Q: What does r²SCAN+rVV10 give for monoclinic WS4 in Cm?
A: The computed band gap is 1.46 eV.